First-principles data

Calculations on the tungsten–tin complex (W$_{\mathrm{In}}$–Sn$_{\mathrm{In}}$) in monoclinic InGaZnO$_4$ (indium gallium zinc oxide) (P2/m) (with its cations ordered, on the In site with 6 O neighbours at a mean 2.19 Å and the In site with 6 O neighbours at a mean 2.19 Å, net spin 1 μB at charge +3 and 2 μB at charge +2, in a metastable form at charge +3) with r²SCAN (remark: the pair isn't bound at some charges; from an extrapolated curve; such barriers missed their lab check, and real ones can be far lower) yield a classical capture barrier from the configuration-coordinate curves (electron capture at charge +3) of 0.05 eV, a Marcus capture barrier (electron capture at charge +3) of 0.05 eV and a Marcus capture barrier (hole capture at charge +2) of 0.09 eV.
With HSE06 on r2SCAN geometries, we obtain for an H atom (neighbours In at 1.83 Å (which has 4 O), Zn at 1.87 Å (4 O), Zn at 2.09 Å (4 O); nearest O at 2.30 and 2.55 Å) at interstitial H (charge -1; as H on metal; nearest metals In at 1.8 Å, Zn at 1.9 Å, Zn at 2.1 Å, In at 2.9 Å and In at 2.9 Å) in amorphous In-Zn-O with In:Zn = 1:2 (remark: such values missed their lab check, which had only other elements; a learned potential made the glass; usually not the lowest form at this charge) a quadrupole coupling C_Q of ²H of 0.045 MHz and a field-gradient asymmetry η of 0.53.
Calculations on interstitial Na in cubic La2O3 (Ia-3) with r2SCAN with HSE06 band edges (remark: a lower state may be missing; a further charge may be stable) yield a highest stable charge of 1 e and a lowest stable charge of 0.00 e.
Calculations on the tantalum–barium complex (Ta$_{\mathrm{Hf}}$–Ba$_{\mathrm{Hf}}$) in monoclinic HfO$_2$ (P2$_1$/c) (charge -2, spin 1/2, about C1 symmetry, nucleus: Hf with 7 O at 2.04 to 2.24 Å, 4.02 Å from the atom with the most spin) with PBEsol on HSE06 geometries yield a net spin on the atom (in its Voronoi cell) of 0.008 electrons.
With r2SCAN on HSE06 geometries, we obtain for P on In's site next to P on In's site in zinc-blende InP (F-43m) (charge +1, spin 1/2, about C1 symmetry, nucleus: In with 4 P at 2.54 to 2.59 Å, 6.42 Å from the atom with the most spin) (remark: this charge is never the stable one; the isotropic part lacks core polarization; in a test radical the isotropic part was over 25% off the all-electron value) an isotropic ¹¹⁵In hyperfine coupling a of 192 MHz and an axial ¹¹⁵In hyperfine coupling b (A∥ = a + 2b) of 8.57 MHz.
With HISS, we obtain for the vacancy–aluminum complex (Vac$_{\mathrm{C}}$–Al$_{\mathrm{Si}}$) in 4H-SiC (on the hexagonal site of C and the quasi-cubic site of Si, net spin 0 μB at charge +1 and 1 μB at charge 0, in a metastable form at charge +1) (remark: such values missed their lab check) an emission width at 0 K (electron capture at charge +1) of 0.36 eV and an emission width at 0 K (hole capture at charge 0) of 0.41 eV.
With r2SCAN+rVV10, we obtain for the reaction O-H* + O-Sn(OH)3* → (O)2Sn(OH)2* + H2O (condensation; following O-H* + SnCl4 → O-SnCl3* + HCl and then O-SnCl3* + H2O → O-SnCl2(OH)* + HCl and then O-SnCl2(OH)* + H2O → O-SnCl(OH)2* + HCl and then O-SnCl(OH)2* + H2O → O-Sn(OH)3* + HCl; the grafted Sn is bonded to one O and two OH of the surface) on α-Al$_2$O$_3$(0001) bearing 15.3 bridging OH per nm² (hydroxylated) (1.37 nm² cell) a H-O distance at the transition state (a bond that the reaction forms) of 1.39 Å, a O-H distance at the transition state (a bond that the reaction breaks) of 1.11 Å, a Sn-O distance at the transition state (a bond that the reaction breaks) of 2.12 Å and a lower bound on the transition state's imaginary frequency of 201 cm-1.
With r2SCAN+rVV10, we obtain for the etch step H2O2(g) → H2O (near the surface, with no covalent bond to it) + O (on a further C and a further H), with the surface's C-H parted (the first reaction of H2O2 near the C-C back bond of (*C)2(*CH)CH) on C(100)-(2×1):H diamond, singly H-terminated dimer atoms (1.01 nm² cell) (remark: this method missed its lab check on barriers; another bond may react more easily; its electronic state is in doubt) an activation barrier (from the adsorbed state) of 1.44 eV, a transition-state energy (relative to the separated reactants) of 1.21 eV, a reverse barrier of 4.37 eV and an overall barrier (largest rise from any state to a later one) of 1.44 eV.
With r2SCAN+rVV10, we obtain for a freestanding (0001)-oriented film of wurtzite AlN (P63mc, 6 cation layers thick) (2×2 cell, with 1 × (NH2⁻ added on the positive face and H⁺ added on the negative face) per 33 Å² cell) (remark: not checked against measurements; without spin, though a triplet is lower in r2SCAN+rVV10; it may have no barrier to the lower form; only metastable) an effective coordination number in cation layer 1 (counted from the polarization's positive face) of 3.5, an effective coordination number in cation layer 2 (counted from the polarization's positive face) of 3.9, an effective coordination number in cation layer 3 (counted from the polarization's positive face) of 3.8, an effective coordination number in cation layer 4 (counted from the polarization's positive face) of 3.9, an effective coordination number in cation layer 5 (counted from the polarization's positive face) of 3.9 and an effective coordination number in cation layer 6 (counted from the polarization's positive face) of 3.8.
Calculations on an O atom (in HO2; bonded to O, and to Ga of the surface) of reacted H2O2 (split into HO2 (on Ga) and H (on N)) on clean GaN(10-10) (coverage 1.01 per nm²) with r2SCAN ΔSCF on r2SCAN+rVV10 geometries (remark: not checked against measurements; other products may be lower; less sure, as electrons probably drifted into a level that the hole pulls down) yield a core-level O 1s binding-energy shift (relative to O bonded to H and O in gaseous H2O2) of -4.21 eV and a final-state (screening) part of the O 1s shift (relative to O bonded to H and O in gaseous H2O2) of -3.61 eV.
With r2SCAN with a full core hole, we obtain for an O atom (neighbours Zn at 1.95 Å (which has 4 O), In at 2.05 Å (5 O), In at 2.06 Å (6 O)) in amorphous In-Ga-Zn oxide (In:Ga:Zn = 3:1:2) (defect-free, quenched sample 7, 1 eV broadening, energy scale calibrated to ZnO's measured peak) (remark: such values missed their lab check; a learned potential made the glass) an onset of the O K-edge absorption (where the cross-section reaches 0.25 Mb) of 531.55 eV, a centroid of the O K-edge absorption (over 528 to 548 eV) of 538.36 eV, a peak energy of the O K-edge absorption (1st of 2 peaks) of 533.8 eV and a peak energy of the O K-edge absorption (2nd of 2 peaks) of 536.4 eV.
Calculations on the phosphorus–aluminum complex (P$_{\mathrm{Si}}$–Al$_{\mathrm{Si}}$) in tetragonal ZrSiO$_4$ (I4$_1$/amd) (charge +1, spin 1/2, about Cs symmetry, nucleus: P with 4 O at 1.54 Å, part of the defect, 5.24 Å from the atom with the most spin) with DD-PBE0 on HSE06 geometries (remark: the isotropic part lacks core polarization) yield an isotropic ³¹P hyperfine coupling a of -0.05 MHz and an axial ³¹P hyperfine coupling b (A∥ = a + 2b) of 0.21 MHz.
Calculations on an O atom (in C4O4W; bonded to C, and to 3 Ta of the surface; one of 3 alike) of the adsorbed product of the step W(CO)5* → W(CO)4* + CO* (earlier: W(CO)6 dissociates at its bond to CO) on bare Ta(110) (coverage 0.81 per nm²) with r2SCAN ΔSCF on r2SCAN+rVV10 geometries (remark: its lab check passed, but had no case like this; the product may have lower forms) yield a core-level O 1s binding energy (from the Fermi level, calibrated to one measured line) of 532.10 eV.
Calculations on the etch step *PH2 + *PH → *P + PH3(g) (PH3 forming from PH2 and a neighbouring PH; once the site has reacted with 3 HF) on clean GaP(110) surface (1.25 nm² cell) with r2SCAN+rVV10 (remark: not checked against measurements; the initial surface may have a lower form; the product's form varies between like surfaces) yield a reaction energy (to the separated products) of 1.87 eV and a reaction energy (to the adsorbed products, before desorption) of 0.45 eV.
Calculations on Pca2₁ HfO$_2$ with 6.25% Ho on cation sites, compensated by vacancies on 1.56% of O sites (stress-free, one quasi-random Hf30Ho2O63 cell) with PBEsol (remark: not checked against measurements) yield a mean optical permittivity of 5.07.
Calculations on the aqueous cleavage of the Si-N bond of Si(NHSiH3)2(OH)-NHSiH3 (a cluster model of silicon nitride) by H2O2 (keeping its O-O bond) (3 further explicit waters, etchant at 1 mol/L, an alternative to the lowest path found, associative path) with r2SCAN-D4/SMD//B3LYP-D4 (remark: this method missed its lab check; ωB97M-V's Si-N barriers are far below those from measured etch rates) yield a Gibbs energy barrier at 25 °C (largest rise from the reactants or any minimum reached first) of 86.9 kJ/mol.
Calculations on the vacancy–phosphorus complex (Vac$_{\mathrm{Si}}$–P$_{\mathrm{Si}}$) in low quartz (SiO$_2$) (net spin 1 μB at charge -2 and 0 μB at charge -3, in a metastable form at charge -2) with HISS (remark: one charge is never the lowest (negative U); an unsure charge correction; such values missed their lab check) yield a vertical emission energy if radiative (electron capture at charge -2) of 1.91 eV, a vertical photoionization energy (electron release from charge -3) of 4.84 eV, a vertical emission energy if radiative (hole capture at charge -3) of 4.13 eV and a vertical photoionization energy (hole release from charge -2) of 7.06 eV.
With rev-vdW-DF2, we obtain for W(CH$_3$)$_6$(g) + 3/4 (CH$_3$)$_3$CNH$_2$(g) -> W(s) + 3 CH$_3$CH$_2$CH$_3$(g) + 3/4 NH$_3$(g) (remark: this method missed its lab check, putting depositions too far uphill) an electronic reaction energy of -5.19 eV, a reaction free energy with each gas at 1 bar (200 °C) of -6.30 eV, a reaction free energy with each gas at 1 bar (300 °C) of -6.56 eV and a reaction free energy with each gas at 1 bar (400 °C) of -6.81 eV.
Calculations on the band of the symmetric Rh-C stretch of CH3 bonded to two Rh (one mode per cell) at the reacting site after the step AlMe3 → AlMe2* + Me* on clean Rh(111) (1.0 nm² cell) with PBEsol (remark: such values missed their lab check in r2SCAN+rVV10; the product may have lower forms) yield a harmonic wavenumber of 454 cm-1.
Calculations on an antimony-on-gallium antisite defect (Sb$_{\mathrm{Ga}}$) in GaSb-I (net spin 0 μB at charge +2 and 1 μB at charge +1) with DD-r2SCAN (remark: such values missed their lab check) yield an emission width at 0 K (electron capture at charge +2) of 0.08 eV and an emission width at 0 K (hole capture at charge +1) of 0.08 eV.
Calculations on a W vacancy (V_W) close to the interface between amorphous Al$_2$O$_3$ and the underlying monolayer WSe$_2$ (3.2 Å into the monolayer WSe2 from interface 2, at a site bonded to 6 Se) with HSE06+D3(BJ) (remark: one site in one model; includes a wider rearrangement of the stack; the carrier is trapped on other atoms nearby; not converged with the cell's size; a broken-symmetry spin state; this method missed its lab check) yield a transition level above valence band of monolayer WSe2 (-1/-3) of 1.01 eV, a transition level below conduction band of monolayer WSe2 (-1/-3) of 0.74 eV, a transition level above valence band of amorphous Al2O3 (-1/-3) of 3.20 eV and a transition level below conduction band of amorphous Al2O3 (-1/-3) of 2.24 eV.
Calculations on a Ga atom (bonded to 4 O at 1.85 to 1.90 Å) (the lower in coupling of 2 such) in amorphous In-Ga-O with In:Ga = 1:1 (defect-free, quenched sample 7) with LAK on r2SCAN geometries (remark: such values missed their lab check; a learned potential made the glass) yield a quadrupole coupling C_Q of ⁷¹Ga of 12.7 MHz.
Calculations on InAs (F-43m) (in compression along [111], other stresses relaxed) with r²SCAN (remark: on a k-mesh that may miss the band edges) yield a calculated band gap (at 10% compressive strain) of 0.00 eV, a calculated band gap (at 12% compressive strain) of 0.00 eV, a calculated band gap (at 14% compressive strain) of 0.00 eV, a calculated band gap (at 16% compressive strain) of 0.00 eV and a calculated band gap (at 18% compressive strain) of 0.00 eV.
Calculations on a free-standing (101) film of 8 cation layers cut from polar orthorhombic (Pca21) Hf0.5Zr0.5O2 (polar axis c, Hf and Zr in alternate planes, with 1 × (Cl⁻ added on the positive face and H⁺ added on the negative face) per 37 Å² cell) with r2SCAN on r2SCAN+rVV10 geometries (remark: not checked against measurements; the bare film is only metastable) yield an energy change from the bare film (per pair of charges put on the faces, taking up HCl, negative if favorable) of -3.598 eV.